DFT results

Q: What does HSE06 give for a (100)-oriented surface of RbMgAgTe2 (I-4m2, tetragonal) (d_slab = 13.4 Å) (remark: doubtful: the cells may differ in a second way, such as a distortion that only some of them made, so their differences needn't come from the stated change)?
A: The film thickness (nucleus to nucleus) is 15.83 Å.

Q: What does r2SCAN give for a (101)-oriented surface of Fe5Co3Pd2 (P4/mmm, tetragonal) (d_slab = 5.4 Å)?
A: The surface energy γ is 2.4 J/m^2.

Q: What does HSE06 give for Be4SO3 (Imma, orthorhombic)?
A: The optical absorption threshold at 10 per micron is 7.733 eV, the reflectance R at λ = 589 nm is 9.003 %, the n at 589 nm is 1.857, the optical extinction coefficient at a wavelength of 589 nm is 0.000, the n at 193 nm is 2.150 and the optical extinction coefficient at a wavelength of 193 nm is 0.027.

Q: What does HISS+SOC give for a (100)-oriented surface of Tl2HgGeTe4 (I-42m, tetragonal) (d_slab = 12.5 Å)?
A: The valence band maximum below the vacuum level is 5.6 eV.

Q: What does PBEsol give for Sc10Ag8TlCd (I4/mmm)?
A: The ΔEf is -0.3 eV/atom.

Q: What does HSE06 give for a (110)-oriented surface of V2MoSi (Ama2, orthorhombic) (d_slab = 7.7 Å) (remark: doubtful: it includes the strain energy of another functional's geometry)?
A: The surface energy γ is 3.0 J/m^2.

Q: What does HSE06 give for a neutral cobalt-on-scandium antisite defect (Co_Sc) in ScCo4Zn (F-43m, cubic) (cell size N_atoms = 24)?
A: The DOS within ~0.4 eV of EF is 0.370 states/eV per atom, the near-EF spin polarization is -21.19 %, the total spin moment ms of the cell is 27.65 μ_B and the max. atomic spin moment ms is 2.239 μ_B.

Task: estimate the PBEsol result for the (001) surface of Ti2Nb3N5 (C2/m) (9.7 Å film).
Answer: surface energy γ 2.1 J/m^2

Task: estimate the r2SCAN+rVV10 result for a neutral tungsten self-interstitial (W_i) in WMo2VSe8 (P3m1, trigonal) (cell size N_atoms = 36).
Answer: DOS within ~0.4 eV of EF 0.081 states/eV per atom, total spin moment ms of the cell 0.000 μ_B and max. atomic spin moment ms 0.000 μ_B

Task: estimate the PBEsol result for a (11-20)-oriented surface of ordered CdS0.6Te0.4 (R3m, rhombohedral) (d_slab = 4.3 Å).
Answer: electron affinity χ 3.6 eV

Q: What does HSEsol give for SrAc2S2H4 (I4/mmm, tetragonal)?
A: The calculated energy gap is 2.1 eV.

Q: What does PBEsol give for a (010)-oriented surface of yttrium orthoniobate (YNbO4) (P2/c, monoclinic) (d_slab = 10.8 Å)?
A: The surface energy γ is 1.4 J/m^2.

Q: What does r2SCAN give for the (100) surface of MgAgCu2 (I-4m2) (3.8 Å film)?
A: The work function is 3.7 eV.

Q: What does LDA give for Sn substituting for Al (site 3 of 4) in Ca3YAl8 (P3m1) (1 in 24)?
A: The DOS within ~0.4 eV of EF is 0.529 states/eV per atom.

Task: estimate the HSE06 result for a neutral aluminum-on-gallium antisite defect (Al_Ga) in GaAlPSb (P-4m2, tetragonal) (cell size N_atoms = 32).
Answer: calculated largest energy gap near the Fermi level 1.089 eV and calculated E_LUMO − E_HOMO 1.089 eV

Task: estimate the HSE06+D3 result for a 2D sheet of ordered ReS0.5Te1.5 (P-1, triclinic) (2 monolayers).
Answer: electron band mass 1.70 m₀